DFT results

Calculations on Zn on Si's site next to interstitial Co in diamond cubic Si (Fd-3m) (charge 0, spin 1/2, about Cs symmetry, nucleus: Si with 4 Si at 2.34 to 2.36 Å, 4.8 Å from the atom with the most spin) with DD-PBE0 on HSE06 geometries (remark: the ground state is unsure; may be spin-contaminated; the isotropic part lacks core polarization) yield a ²⁹Si isotropic hyperfine coupling constant of 14.1 MHz and an axial component b of the ²⁹Si hyperfine tensor (A∥ = a + 2b) of 4.04 MHz. Calculations on S on C's site next to interstitial O in 4H-SiC (P63mc) (4H polytype, charge +1, spin 1/2, on the quasi-cubic site of C, about C1 symmetry, nucleus: Si with 1 O at 1.78 Å and 4 C at 1.90 to 1.95 Å, 1.9 Å from the atom with the most spin) with DD-PBE0 on HSE06 geometries (remark: this charge is never the stable one; the isotropic part lacks core polarization) yield a ²⁹Si isotropic hyperfine coupling constant of 17.2 MHz and an axial component b of the ²⁹Si hyperfine tensor (A∥ = a + 2b) of -0.58 MHz.